Calculated properties

r2SCAN and HSE06 run on LuRuO₄ in P2₁/c, monoclinic finished: highest longitudinal-optic (LO) polar mode frequency = 782 cm-1
r2SCAN run on Zn₃BeS₄ in R3m, rhombohedral finished: highest longitudinal-optic (LO) polar mode frequency = 621 cm-1
r2SCAN and r2SCAN+rVV10 run on Ba₂InGaS₅ in Cmc2₁, orthorhombic finished: highest longitudinal-optic (LO) polar mode frequency = 393 cm-1
r2SCAN and r2SCAN+rVV10 run on Y₄Te₂SeS₄ in C2/m, monoclinic finished: highest longitudinal-optic (LO) polar mode frequency = 325 cm-1
r2SCAN and PBEsol+U run on Cu₂FeSiSe₄ in I4̄2m, tetragonal finished: highest longitudinal-optic (LO) polar mode frequency = 405 cm-1
r2SCAN+U and HSE06 run on SnV₃O₉ in Cc, monoclinic finished: highest longitudinal-optic (LO) polar mode frequency = 1021 cm-1
r2SCAN run on ordered Ba₀.₅Sr₀.₅Hf₀.₅Zr₀.₅O₃ in P2₁, monoclinic finished: highest longitudinal-optic (LO) polar mode frequency = 810 cm-1
r2SCAN run on Sc₂WO₆ in P321, trigonal finished: highest longitudinal-optic (LO) polar mode frequency = 831 cm-1
r2SCAN run on wurtz-kesterite Li₂ZnSnS₄ finished: highest longitudinal-optic (LO) polar mode frequency = 421 cm-1
r2SCAN run on CuPt₂S₄ in P2/m, monoclinic finished: highest longitudinal-optic (LO) polar mode frequency = 365 cm-1
r2SCAN+U and HSE06 run on YFeGe₂O₇ in C2/m, monoclinic finished: highest longitudinal-optic (LO) polar mode frequency = 898 cm-1
r2SCAN run on X2-Y₂SiO₅ in C2/c, monoclinic finished: highest longitudinal-optic (LO) polar mode frequency = 1050 cm-1
r2SCAN run on ZnTiN₂ in I4̄2d, tetragonal finished: highest longitudinal-optic (LO) polar mode frequency = 818 cm-1
r2SCAN run on Ir₂S₃ in Pbcn, orthorhombic finished: highest longitudinal-optic (LO) polar mode frequency = 442 cm-1
r2SCAN+U and HSE06 run on hexagonal CoO finished: highest longitudinal-optic (LO) polar mode frequency = 598 cm-1; vs observed: CoO (NaCl structure, Fm-3m): zone-centre LO phonon = 542 cm⁻¹
r2SCAN and HSE06 run on Sr₂Ru₃O₈ in C2/m, monoclinic finished: highest longitudinal-optic (LO) polar mode frequency = 688 cm-1
r2SCAN run on Er₂O₂(CN₂) in P3̄m1, trigonal finished: highest longitudinal-optic (LO) polar mode frequency = 2236 cm-1
r2SCAN and r2SCAN+rVV10 run on AgC₁₂N₂H₈Cl in C2, monoclinic finished: highest longitudinal-optic (LO) polar mode frequency = 3163 cm-1
r2SCAN+rVV10 and HSE06 run on Eu4OBr6 in P63mc finished: highest longitudinal-optic (LO) polar mode frequency = 379 cm-1
r2SCAN+U and HSE06 run on Y₄MgMn₃O₁₂ in P1̄, triclinic finished: highest longitudinal-optic (LO) polar mode frequency = 718 cm-1
r2SCAN+U and HSE06 run on CoFeO(BO3) warwickite in Pnma finished: highest longitudinal-optic (LO) polar mode frequency = 1429 cm-1
r2SCAN and r2SCAN+rVV10 run on Al₂TeSe₄ in I4/m, tetragonal finished: highest longitudinal-optic (LO) polar mode frequency = 402 cm-1
r2SCAN run on KLaTiO₄ in P4/nmm, tetragonal finished: highest longitudinal-optic (LO) polar mode frequency = 887 cm-1
r2SCAN run on Ba₈CaB₆N₁₂ in Pm3̄m, cubic (remark: has imaginary modes) finished: highest longitudinal-optic (LO) polar mode frequency = 1739 cm-1
r2SCAN run on SiP2O7 in P63/m finished: highest longitudinal-optic (LO) polar mode frequency = 1291 cm-1
r2SCAN run on Li₂U₃O₇(PO₄)₂ in I4₁/amd, tetragonal finished: highest longitudinal-optic (LO) polar mode frequency = 1089 cm-1
r2SCAN and r2SCAN+rVV10 run on ScPS₄ in P1̄, triclinic finished: highest longitudinal-optic (LO) polar mode frequency = 628 cm-1
r2SCAN and r2SCAN+rVV10 run on Ba₂OS in Pmn2₁, orthorhombic finished: highest longitudinal-optic (LO) polar mode frequency = 356 cm-1
r2SCAN run on PtP2O7 in P-1 finished: highest longitudinal-optic (LO) polar mode frequency = 1197 cm-1
r2SCAN+rVV10 and HSE06 run on MnC₆H₂O₄N₂·2H₂O in P1̄, triclinic finished: highest longitudinal-optic (LO) polar mode frequency = 3443 cm-1
r2SCAN run on GaZrSbO₆ in P4₂nm, tetragonal finished: highest longitudinal-optic (LO) polar mode frequency = 791 cm-1
r2SCAN+U and HSE06 run on MnOF in C2/m, monoclinic finished: highest longitudinal-optic (LO) polar mode frequency = 839 cm-1